glassy InGaZnO4, Ga atom (bonded to 4 O; 2.29 Å from the defect) at an O vacancy (charge +2; the missing O was bonded to 2 Ga and 1 Zn; nearest metals Ga at 2.3 Å, Zn at 2.4 Å, Ga at 2.4 Å, Ga at 3.1 Å and In at 3.5 Å)
functional: HSE06 on r2SCAN geometries
remark: such values missed their lab check; a learned potential made the glass; the sign means little, as η is near 1
nuclear quadrupole coupling constant C_Q of ⁷¹Ga: -22.2 MHz

surface reaction Si3H8* + Br* → SiH3SiH2SiH2* + HBr* on the Si-terminated NbSi2(10-12) surface
functional: rev-vdW-DF2
remark: not checked against measurements
ΔrE for separately adsorbed species: 0.98 eV

amorphous multicomponent oxide with In, Ga and Zn cations in a mole ratio of 5:1:3, O atom (bonded to 3 In; to 3 In and 1 Zn without the defect; 2.15 Å from the defect) at interstitial H (charge -1; as a hydroxyl; nearest metals Zn at 2.6 Å, In at 2.6 Å, Zn at 3.0 Å, In at 3.0 Å and In at 3.2 Å)
functional: LAK on r2SCAN geometries
remark: such values missed their lab check; a learned potential made the glass; it may ionize in a larger cell; metals trap two of the electrons, and in HSE06 such forms are almost never as stable as charge +1; includes a lasting rearrangement of the glass
nuclear quadrupole coupling constant C_Q of ¹⁷O: 3.27 MHz

Cl2 on clean MgO(100), coverage 0.71 per nm², intact
functional: r2SCAN+rVV10
q_ads (Bader, net): -0.32 e
vacuum level shift upon adsorption: 0.80 eV

Ge,Ti-codoped polar orthorhombic Hf0.5Zr0.5O2 (Pca2₁) with 3.12% Ge and 3.12% Ti on the cation sites, stress-free, one quasi-random Hf15Zr15GeTiO64 cell, single domain, axis 1 the long one and 3 along the polarization as counted from fluorite
functional: LDA
remark: not checked against measurements
piezoelectric constant e33: -1.78 C/m²
piezoelectric constant e31: -1.81 C/m²
piezoelectric constant e32: -1.76 C/m²
piezoelectric constant e15: -0.31 C/m²
piezoelectric constant e24: 0.87 C/m²

gas-phase reaction AlH2(EtCp) → AlH + EtCpH, EtCpH: 1-ethylcyclopentadiene
functional: r2SCAN+rVV10//PBE0-D3(BJ)
remark: not checked against measurements
ΔH_298K of reaction: 233.6 kJ mol⁻¹

diamond cubic Si (space group Fd-3m), Ni on Si's site, net spin 1 μB at charge -1 and 2 μB at charge -2
functional: HSE
remark: the spin is unsure; such energies were too low in their lab check
E_opt (vertical), electron photoionization to the conduction band from charge -2: 0.26 eV
vertical emission energy for recombination of a valence band hole with the defect in charge state -2: 0.88 eV

monoclinic HfO2, Se_O, on the O site with 4 Hf neighbours at a mean 2.20 Å, net spin 0 μB at charge +4 and 1 μB at charge +3, in a metastable form at charge +3
functional: HISS
remark: it has rearranged away from the named sites; one charge is never the lowest (negative U); an unsure charge correction; such barriers missed their lab check, and real ones can be far lower
Marcus barrier for electron capture in charge state +4: 0.13 eV